We ran DFT-PBE on a PdSi2Ti(010) slab (Pmn21, No. 31) (11.8 Å film) and found that its work function is 4.59 eV.

When a (11-20) slab of MoC (molybdenum monocarbide) (about 7 Å thick, with P for the outermost C) is calculated with DFT-PBE, the work function is 4.64 eV.

We ran DFT-PBE on the (010) face of lautite (AsCuS) (7.7 Å film) and found that its work function is 4.99 eV.

We ran DFT-PBEsol on a Cu2Sb2Sr(100) slab (P4/nmm, No. 129) (6.8 Å film) and found that its work function is 4.12 eV.

When the (110) surface of LiBeIrCu (F-43m) (5.9 Å film) is calculated with DFT-PBEsol, the work function is 3.90 eV.

We ran DFT-PBE on the (001) face of TaGe2 (tantalum digermanide) (Fddd, No. 70) (4.4 Å film) and found that its work function is 4.10 eV.

We ran DFT-PBE on an AgCuSn(001) slab (I4/mmm, No. 139) (6.4 Å film) (remark: doubtful: the k-mesh, or the interpolation on it, may be too coarse) and found that its work function is 4.00 eV.

When a (11-20) slab of Ga2Y (about 8 Å thick, with Li for the outermost Ga) is calculated with optB88-vdW, the work function is 3.59 eV.

When an Al2Ru(100) slab (I4/mmm, No. 139) (6.3 Å film) is calculated with DFT-PBE, the work function is 4.27 eV.

We ran DFT (LDA) on a 2D form of Hf2Se5TeZr (remark: doubtful) and found that its work function is 5.22 eV.

When a (010) film of TiSi (about 8 Å thick) is calculated with AM05, the work function is 3.26 eV.

We ran PBE+D3(BJ) on a (10-11) film of Mg (about 11 Å thick, with Cd for the outermost Mg) and found that its work function is 3.80 eV.

When a t-tellurium(0001) slab (21.9 Å film) is calculated with DFT (r2SCAN), the work function is 4.87 eV. When Te (A8, P3121) is measured, the work function is 4.76 eV (photoelectric).

When the (110) surface of MgCuSn (F-43m) (6.5 Å film) is calculated with DFT-PBEsol, the work function is 4.21 eV.

We ran DFT (LDA) on a sheet of SbTaSe4 (Cm) (1 layer) and found that its work function is 5.70 eV.

When a PdSeTe(11-20) slab (P3m1, No. 156) (9.8 Å film) is calculated with r²SCAN+rVV10, the work function is 4.72 eV.